Simulation summary

Within r²SCAN+rVV10, an O atom (bonded to W; one of 2 alike) of intact adsorbed WO2Cl2 on α-cristobalite SiO2(101) with 4.9 single silanols per nm² (coverage 0.61 per nm²) is found to have a r(O-W) of 1.69 Å and a height z (z = 0 at the top heavy atom of the adsorbate-free surface) of 3.3 Å.
the gas-phase silylation NbH3Cp2 + SiH4 → NbH2(SiH3)Cp2 + H2 was studied in transition-state theory with Eckart tunneling on PBE0-D3(BJ)//ωB97X-D3(BJ) (remark: not checked against measurements; a lower saddle may exist), where its common logarithm of the high-pressure limiting rate coefficient in cm³ molecule⁻¹ s⁻¹ at 100 °C equals -39.4, its common logarithm of the high-pressure limiting rate coefficient in cm³ molecule⁻¹ s⁻¹ at 200 °C equals -33.9, its common logarithm of the high-pressure limiting rate coefficient in cm³ molecule⁻¹ s⁻¹ at 300 °C equals -30.3 and its common logarithm of the high-pressure limiting rate coefficient in cm³ molecule⁻¹ s⁻¹ at 400 °C equals -27.7.
Within GGA-PBEsol, the band of the symmetric Si-C stretch of CH3 bonded to Si (one mode per cell) at the reacting site after the step O-H* + SiMe3(NMe2) → O-SiMe3* + HNMe2 on OH-terminated amorphous HfO2 (6.7 OH nm⁻²) (1.2 nm² cell) (remark: not checked against measurements; one small patch, and a learned potential made the glass; the product may have lower forms; rough, from few k-points) is found to have an in-plane infrared intensity I_x + I_y per cell of 2.9 km/mol.
the first intermediate in the aqueous cleavage of the Si-N bond of Si(SiH3)2(NH2)-NHSiH3 (a cluster model of silicon-rich nitride) by OH⁻ (3 further explicit waters, etchant at 1 mol/L, associative path; at this point: adduct) was studied in ωB97M-V/SMD//B3LYP-D4, where its Wiberg bond index (WBI) for the Si-N bond to the departing group equals 0.71, its IAO charge on the central Si atom equals 1.13 e, its intrinsic atomic orbital (IAO) charge of the departing nitrogen equals -1.14 e and its Wiberg bond index (WBI) for the new Si-O bond equals 0.46.
Within HSE06 hybrid DFT, a Hf atom (bonded to 6 O at 2.00 to 2.21 Å; 3.8 Å from the defect's centre; 5.6 Å into the amorphous HfO2 from the interface) at an O vacancy (charge 0; 6.6 Å into the amorphous HfO2 from the interface) in a stack of (001)Si/HfO2 structure (remark: one small model of the interface) is found to have a ground-state Hf partial charge from intrinsic atomic orbitals of 1.53 e.
a shorted capacitor of polar (Pca21) HfO2 (111) between Ru(0001) electrodes (6 cation planes thick, hcp Ru strained to fit the film, abrupt single-domain model, polarization counted from cubic fluorite, with 1/2 O added and 1/2 H added for each outermost cation at its top interface, polarized away from the top interface, at the interface that the polarization points away from) was studied in r²SCAN+rVV10 (remark: not checked against measurements), where its H(film)–Ru(electrode) contacts per unit interface area equals 6.7 per nm², its shortest distance from a film hydrogen atom to an electrode ruthenium atom equals 1.81 Å, its average contact length d_avg from hydrogen in the film to ruthenium in the electrode equals 1.86 Å, its O(film)–Ru(electrode) contacts per unit interface area equals 15.6 per nm², its shortest distance from a film oxygen atom to an electrode ruthenium atom equals 2.00 Å and its average contact length d_avg from oxygen in the film to ruthenium in the electrode equals 2.13 Å.
Within DFT-LDA, perovskite BaTiO3 with 2 Ba replaced by Na and 2 Ti by Ta in a supercell of 8 formula units (one quasi-random cell, stress-free, space group Cm, pseudocubic axes a ≤ b ≤ c) (remark: not checked against measurements) is found to have a unit-cell dimension a of 3.935 Å, a b of 3.935 Å, a c-axis lattice constant of 3.972 Å, a cell volume divided by the number of formula units of 61.49 Å^3, a mean octahedron–anion–octahedron bond angle of 174.1 ° and a max(abs(α − 90°), abs(β − 90°), abs(γ − 90°)) of 0.2 °.
InP (F-43m) with Ti on 3.12% of the In sites (6.1×10²⁰ cm⁻³) (periodic array of neutral dopants, at the undoped r2SCAN+rVV10 lattice, site symmetry -42m, no spin-orbit coupling) was studied in TASK on r²SCAN geometries (remark: not checked against measurements; another form is close in energy, and other methods may prefer it), where its M_tot per dopant equals 1 Bohr magnetons, its Ti magnetic moment equals 0.94 Bohr magnetons and its moment carried by the atoms neighbouring titanium equals -0.16 Bohr magnetons.
Within rev-vdW-DF2, the reaction CCCH2O* → CCCHO* + H* on Ir(100) (remark: this method missed its lab check) is found to have a reaction barrier measured from the adsorbed reactant of 0.86 eV.
gaseous iPrCp (name: isopropylcyclopentadienyl radical) was studied in binary-encounter-Bethe (BEB) theory on Hartree-Fock orbitals with an ωB97M-V threshold (remark: not checked against measurements; its ionization threshold is unsure), where its k_iz (Maxwellian, T_e = 2 eV) equals 7.1e-16 m³/s.
H2* → 2 H* on PF3-precovered Mo(110) (3.6 PF3/nm²) (1.12 nm² cell) was studied in harmonic transition-state theory on optB88-vdW//rev-vdW-DF2 (remark: the same calculation in rev-vdW-DF2 missed its lab check on clean surfaces' barriers; any barrier to entering the layer is left out), where its log10(s_r) at 300 °C, with s_r the reactive sticking coefficient without blocking by the layer equals 0.0.
Within r2SCAN meta-GGA, a Mg substitutional on Sc next to a N substitutional on O (MgSc–NO) in cubic scandium(III) oxide (in its lowest form at each charge) (remark: the supercell may bias an open shell's anisotropy; not checked against measurements) is found to have a (dE_f/dε_∥)_min over orientations, (001) biaxial strain, tension positive, q = +3, E_F = E_VBM of -121 meV/%, a (dE_f/dε_∥)_max over orientations, (001) biaxial strain, tension positive, q = +3, E_F = E_VBM of -83 meV/%, a strain derivative of the defect formation energy for uniaxial stress along [110] (tensile strain positive), charge state +3, E_F at the VBM, minimum over defect orientations of -80 meV/% and a max. dE_f/dε over orientations (uniaxial stress ∥ [110], tensile ε > 0, q = +3, E_F = E_VBM) of -14 meV/%.